At the r2SCAN+U+rVV10 level, Cl₂IMnTl (No. 11) shows an energy above the hull (EAH) of 79 meV/atom, a mass per unit volume of 4.80 g/cc and a SOC-corrected formation energy of -1.152 eV atom⁻¹.